When a random alloy of Ni0.875Zn0.125O (Fm-3m) is calculated with r²SCAN+U, the average magnitude of the local Ni spin moment (atomic spheres) is 1.66 μ_B.
When a random solid solution of SrNb$_{0.5}$Ge$_{0.5}$O$_3$ (Pm-3m) is calculated with DFT (r2SCAN), the average magnitude of the local Nb spin moment (atomic spheres) is 0.31 μ_B.
We ran DFT (r2SCAN) on a random alloy of Al3.5Ni0.5C3 (R-3m) and found that its average magnitude of the local Ni spin moment (atomic spheres) is 0.72 μ_B.
When a random solid solution of V$_{0.5}$Mn$_{0.5}$O$_2$ (P4$_2$/mnm) is calculated with r²SCAN+U, the average magnitude of the local Mn spin moment (atomic spheres) is 2.57 μ_B and the average magnitude of the local V spin moment (atomic spheres) is 0.80 μ_B.
When a random solid solution of Zr$_{0.938}$Ru$_{0.062}$O$_2$ (P2$_1$/c) is calculated with DFT (r2SCAN), the average magnitude of the local Ru spin moment (atomic spheres) is 1.11 μ_B.
We ran DFT (r2SCAN) on a random solid solution of Cu$_2$Cd$_{0.75}$Mn$_{0.25}$SiS$_4$ (Pmn2$_1$) and found that its average magnitude of the local Mn spin moment (atomic spheres) is 4.20 μ_B.
We ran r²SCAN+U on a random alloy of Bi0.75Sc0.25FeO3 (R3c) and found that its average magnitude of the local Fe spin moment (atomic spheres) is 3.88 μ_B.
We ran r²SCAN+U on a random solid solution of LaTi$_{0.75}$Sc$_{0.25}$O$_3$ (Pnma) and found that its average magnitude of the local Ti spin moment (atomic spheres) is 0.65 μ_B.